First-principles data

formula & symmetry & system & theory & remark & result & experimental value \\
\hline
TaSiC$_2$ & R3m & (11$\bar{2}$0)-oriented surface, thickness t = 6.4 Å & rev-vdW-DF2 & - & VBM depth below vacuum 4.5 eV & - \\
copper & Fm$\bar{3}$m & substitutional silver (Ag$_{Cu}$), 1 of 27 replaced & PBEsol & - & substitution energy E$_{sub}$ 0.5 eV & - \\
Ru$_6$Ga$_5$Al & Pmmm & - & PBE & - & E$_f$ -0.3 eV/atom & - \\
Hf$_4$CN$_3$ & Pm$\bar{3}$m & neutral carbon vacancy (V$_{C}$), simulation box of 32 atoms & PBE & - & mean outward relaxation of the nearest neighbours around the defect 0.062 Å; maximum atomic displacement in the host lattice 0.062 Å & - \\
Ge$_2$SSe & P2$_1$/m & - & LDA & - & conduction-band effective mass 0.24 m_0 & - \\
Ga$_4$TeSe$_2$S & P3m1 & phosphorus substitutional on selenium (P$_{Se}$) (site 1 of 2), 1 of 8 replaced & r²SCAN & doubtful: it includes the strain energy of another functional's geometry & substitution energy E$_{sub}$ 1.6 eV & - \\
silver thioarsenate & P$\bar{4}$3m & bismuth substitutional on arsenic (Bi$_{As}$), 1 of 4 replaced & LAK & doubtful & density of states within about 0.4 eV of the Fermi energy 0.276 states/eV per atom & - \\
BaSrO$_2$ & R$\bar{3}$m & (11$\bar{2}$0)-oriented surface, thickness t = 9.6 Å & PBEsol & - & EA 1.3 eV & - \\
Na$_4$MgTe$_2$Br$_2$ & I4/mmm & - & PBE & - & elastic constant C$_{33}$ 27.82 GPa; elastic constant C$_{44}$ 12.41 GPa; largest normal-mode wavenumber at the simulation cell's Brillouin-zone center 266.3 1/cm & - \\
Ru$_3$Rh & Pmmn & - & SevenNet-l3i5 (machine-learned potential) & without LO-TO splitting & maximum zone-center phonon frequency (no LO-TO splitting) 230 1/cm & - \\
AlB$_3$Sb$_4$ & P$\bar{4}$3m & - & MACE-MPA-0 (machine-learned potential) & - & E$_f$ 0.3 eV/atom & - \\
Hg$_2$SSe & Cm & - & Stillinger-Weber (force field) & - & cell volume per atom 27 Å³/atom & - \\
VPtNi & Pmmm & (110)-oriented surface, thickness t = 6.4 Å & PBE & - & computed bandgap energy 0.0 eV & - \\
LuInO$_3$ & C2/m & (100)-oriented surface, thickness t = 11.7 Å & PBE & - & ⟨d$_{NN}$⟩ 2.156 Å; film thickness (nucleus to nucleus) 10.20 Å; minimum atomic pair distance r$_{min}$ 2.087 Å & - \\
chalcopyrite cadmium tin arsenide & - & (110)-oriented surface, thickness t = 6.5 Å & PBEsol & - & EA 4.7 eV & CdSnAs2 (I-42d): electron affinity 4.9 eV \\
Hg$_3$Zn$_3$Se$_3$TeS$_2$ & P31m & - & r2SCAN+D3(BJ) & - & directionally averaged hole effective mass (harmonic mean) 0.150 m_0; G$_{VRH}$ 20.01 GPa; Young's modulus (Voigt–Reuss–Hill average) 53.89 GPa; largest normal-mode wavenumber at the simulation cell's Brillouin-zone center 279.7 1/cm; mixing energy relative to HgZnSeTe and HgZnSeS in the P3m1 structure -7.426 meV atom⁻¹; isotropic Poisson ratio (VRH) 0.347 & - \\